Computed values

When the Ru-Ni-Ag compound RuNiAg₂ (#160) is calculated with MACE-MPA-0 (machine-learned potential), the lowest optical phonon at the zone centre (negative if imaginary) is 53.27 cm⁻¹.
We ran PBE on B1 In1 N2 (#115) ([110] axis strained uniaxially by +0.5%) and found that its lowest optical phonon at the zone centre (negative if imaginary) is 238.6 cm⁻¹.
We ran LDA on MnI2 (P-3m1) (at 2 GPa) (remark: not the ground state) and found that its lowest optical phonon at the zone centre (negative if imaginary) is 77.68 cm⁻¹.
When SrPbSe2 (R-3m) is calculated with MACE-MPA-0 (machine-learned potential), the lowest optical phonon at the zone centre (negative if imaginary) is 46.18 cm⁻¹.
We ran MACE-MPA-0 (machine-learned potential) on the lithium silicide LiSi₂ (#164) and found that its lowest optical phonon at the zone centre (negative if imaginary) is 168.6 cm⁻¹.
We ran r2SCAN+D3(BJ)-ATM on TiSnTe4 (P2/m) and found that its lowest optical phonon at the zone centre (negative if imaginary) is 43.62 cm⁻¹.
When 1T-SnSe₂ is calculated with PBE+D3(BJ), the lowest optical phonon at the zone centre (negative if imaginary) is 124.3 cm⁻¹.
When Ge1 Si2 (#74) (P = 6 GPa) is calculated with Tersoff (force field), the lowest optical phonon at the zone centre (negative if imaginary) is 159.3 cm⁻¹.
When the cadmium magnesium zinc oxide Cd₃MgZn₂O₆ (#157) (uniaxial strain ∥ [112̄0]: +1%, transverse dimensions constant) is calculated with r2SCAN, the lowest optical phonon at the zone centre (negative if imaginary) is 73.34 cm⁻¹.
When ordered MgTe₀.₇₅Se₀.₂₅ (#215) is calculated with PET-OMat-S+D3(BJ) (machine-learned potential), the lowest optical phonon at the zone centre (negative if imaginary) is 45.58 cm⁻¹.
When the Nb-Os-Al compound NbOs₂Al (#225) is calculated with PBEsol, the lowest optical phonon at the zone centre (negative if imaginary) is 189.9 cm⁻¹.
We ran vdW-DF-cx on cuprite Cu₂O and found that its lowest optical phonon at the zone centre (negative if imaginary) is 68.63 cm⁻¹.
We ran PET-OMat-S (machine-learned potential) on WPt (P4/mmm) (-4.5% uniaxial strain along [110], other dimensions held) and found that its lowest optical phonon at the zone centre (negative if imaginary) is 98.83 cm⁻¹.
We ran PBEsol on HfMoN2 (P-6m2) (at 6 GPa) and found that its lowest optical phonon at the zone centre (negative if imaginary) is 162.0 cm⁻¹.
When the cesium gold selenide CsAu₃Se₂ (#164) (under biaxial strain of -1.5% in the (101̄0) plane) is calculated with PBEsol, the lowest optical phonon at the zone centre (negative if imaginary) is 36.70 cm⁻¹, the mean electronic relative permittivity is 6.949 and the long-wavelength refractive index (mean over directions) is 2.636.
We ran PET-OMat-S (machine-learned potential) on ordered Hf₀.₂₅Zr₀.₅Ti₀.₂₅O₂ (#21) and found that its lowest optical phonon at the zone centre (negative if imaginary) is 100.5 cm⁻¹.